| Crystal | Symmetry | Method | Result |
|---|---|---|---|
| C14H18F2N6O6 | P-1 | r2SCAN+rVV10 | electron density of states mass 7.2 m_e; effective density of conduction states at 300 K 4.8e+20 per cm³; distance to the next conduction band 0.22 eV; hole mass 23 m_e; hole density of states mass 15 m_e; effective density of valence states at 300 K 1.4e+21 per cm³ |
| BaBO2(OH) | No. 14 | r2SCAN | electron density of states mass 0.53 m_e; effective density of conduction states at 300 K 9.7e+18 per cm³; distance to the next conduction band 0.83 eV; hole mass 3.4 m_e; hole density of states mass 4.4 m_e; effective density of valence states at 300 K 2.3e+20 per cm³ |
| AgMn(SeO4)2 | No. 2 | r2SCAN | electron density of states mass 9.8 m_e; effective density of conduction states at 300 K 7.7e+20 per cm³; distance to the next conduction band of its spin 1.08 eV; hole mass 5.6 m_e; hole density of states mass 6.1 m_e; effective density of valence states at 300 K 3.8e+20 per cm³ |
| CsNaHfSe3 | No. 63 | r2SCAN+rVV10 | electron density of states mass 1.3 m_e; effective density of conduction states at 300 K 3.9e+19 per cm³; distance to the next conduction band 0.92 eV; hole mass 1.1 m_e; hole density of states mass 2.7 m_e; effective density of valence states at 300 K 1.1e+20 per cm³ |
| Ba2ReF8 | No. 12 | r2SCAN | electron density of states mass 26 m_e; effective density of conduction states at 300 K 3.4e+21 per cm³; distance to the next conduction band of its spin 0.21 eV; hole density of states mass 27 m_e; effective density of valence states at 300 K 3.6e+21 per cm³; distance to the next valence band of its spin 0.04 eV |
| K2La2SnS6 | No. 12 | r2SCAN+rVV10 | electron density of states mass 2.0 m_e; effective density of conduction states at 300 K 7.1e+19 per cm³; distance to the next conduction band 1.56 eV; hole mass 2.5 m_e; hole density of states mass 5.1 m_e; effective density of valence states at 300 K 2.9e+20 per cm³ |
| FrMoF6 | Immm | r2SCAN+U | electron density of states mass 18 m_e; effective density of conduction states at 300 K 1.9e+21 per cm³; distance to the next conduction band of its spin 0.00 eV; distance to the conduction bottom of the other spin 0.53 eV; hole density of states mass 22 m_e; effective density of valence states at 300 K 2.7e+21 per cm³ |
| TlIn2Br3 | P21/m | r2SCAN+rVV10 | electron density of states mass 0.52 m_e; effective density of conduction states at 300 K 9.4e+18 per cm³; distance to the next conduction band 0.00 eV; hole mass 0.85 m_e; hole density of states mass 1.7 m_e; effective density of valence states at 300 K 5.7e+19 per cm³ |
| TlAgPbF6 | No. 102 | r2SCAN | electron density of states mass 5.7 m_e; effective density of conduction states at 300 K 3.5e+20 per cm³; distance to the next conduction band 0.00 eV; hole mass 6.4 m_e; hole density of states mass 18 m_e; effective density of valence states at 300 K 1.9e+21 per cm³ |
| Cs2K2CdAs2 | No. 166 | r2SCAN+rVV10 | electron density of states mass 0.30 m_e; effective density of conduction states at 300 K 4e+18 per cm³; distance to the next conduction band 1.60 eV; hole mass 1.6 m_e; hole density of states mass 3.5 m_e; effective density of valence states at 300 K 1.6e+20 per cm³ |
| CaYMo2O8 | No. 82 | r2SCAN+U | electron density of states mass 8.7 m_e; effective density of conduction states at 300 K 6.5e+20 per cm³; distance to the next conduction band of its spin 0.02 eV; hole density of states mass 26 m_e; effective density of valence states at 300 K 3.3e+21 per cm³; distance to the next valence band of its spin 2.34 eV |
| SrCoF4 | No. 140 | r2SCAN+U | electron density of states mass 2.2 m_e; effective density of conduction states at 300 K 8.3e+19 per cm³; distance to the next conduction band of its spin 0.40 eV; hole mass 31 m_e; hole density of states mass 18 m_e; effective density of valence states at 300 K 1.8e+21 per cm³ |
| Rb2U3O8(IO3)4 | No. 2 | r2SCAN | electron density of states mass 21 m_e; effective density of conduction states at 300 K 2.5e+21 per cm³; distance to the next conduction band 0.00 eV; hole mass 43 m_e; hole density of states mass 15 m_e; effective density of valence states at 300 K 1.5e+21 per cm³ |
| CsMg2Zn2P3 | No. 115 | r2SCAN | electron density of states mass 0.37 m_e; effective density of conduction states at 300 K 5.7e+18 per cm³; distance to the next conduction band 1.08 eV; hole mass 1.3 m_e; hole density of states mass 2.6 m_e; effective density of valence states at 300 K 1.1e+20 per cm³ |
| MgMnAu2O6 | No. 15 | r2SCAN+U | electron density of states mass 5.9 m_e; effective density of conduction states at 300 K 3.6e+20 per cm³; distance to the next conduction band of its spin 0.01 eV; hole mass 25 m_e; hole density of states mass 16 m_e; effective density of valence states at 300 K 1.6e+21 per cm³ |
| KYMnSe3 | No. 63 | r2SCAN+rVV10 | electron density of states mass 4.9 m_e; effective density of conduction states at 300 K 2.7e+20 per cm³; distance to the next conduction band of its spin 0.01 eV; hole mass 2.2 m_e; hole density of states mass 4.6 m_e; effective density of valence states at 300 K 2.5e+20 per cm³ |
| Rb2MnGeS4 | No. 70 | r2SCAN+rVV10 | electron density of states mass 0.71 m_e; effective density of conduction states at 300 K 1.5e+19 per cm³; distance to the next conduction band of its spin 0.08 eV; hole mass 21 m_e; hole density of states mass 10 m_e; effective density of valence states at 300 K 8.1e+20 per cm³ |
| CeSnBr6 | C2/m | r2SCAN+rVV10 | electron density of states mass 36 m_e; effective density of conduction states at 300 K 5.5e+21 per cm³; distance to the next conduction band 0.11 eV; hole mass 1.2 m_e; hole mass within layers 0.86 m_e; hole density of states mass 2.5 m_e |
| NaC2N3 | No. 14 | r2SCAN | electron density of states mass 8.9 m_e; effective density of conduction states at 300 K 6.7e+20 per cm³; distance to the next conduction band 0.00 eV; hole mass 11 m_e; hole density of states mass 7.8 m_e; effective density of valence states at 300 K 5.5e+20 per cm³ |
| C2O2Cl2 | Pbca | r2SCAN+rVV10 | electron density of states mass 4.5 m_e; effective density of conduction states at 300 K 2.4e+20 per cm³; distance to the next conduction band 0.00 eV; hole mass 9.8 m_e; hole density of states mass 10 m_e; effective density of valence states at 300 K 8.5e+20 per cm³ |
| Na3Pr2TbTe6 | No. 12 | r2SCAN+rVV10 | electron density of states mass 1.2 m_e; effective density of conduction states at 300 K 3.2e+19 per cm³; distance to the next conduction band 0.27 eV; hole mass 0.63 m_e; hole density of states mass 1.2 m_e; effective density of valence states at 300 K 3.1e+19 per cm³ |
| AgNiGaF6 | No. 163 | r2SCAN+U | electron density of states mass 0.35 m_e; effective density of conduction states at 300 K 5.2e+18 per cm³; distance to the next conduction band of its spin 1.02 eV; distance to the conduction bottom of the other spin 0.06 eV; hole mass 6.3 m_e; hole density of states mass 14 m_e |
| Cd2Ti3O8 | No. 12 | r2SCAN | electron density of states mass 2.3 m_e; effective density of conduction states at 300 K 8.7e+19 per cm³; distance to the next conduction band 0.47 eV; hole mass 2.1 m_e; hole density of states mass 5.2 m_e; effective density of valence states at 300 K 2.9e+20 per cm³ |
| Rb2NaRhH6 | No. 164 | r2SCAN | electron density of states mass 2.3 m_e; effective density of conduction states at 300 K 8.6e+19 per cm³; distance to the next conduction band 0.49 eV; hole mass 44 m_e; hole density of states mass 40 m_e; effective density of valence states at 300 K 6.3e+21 per cm³ |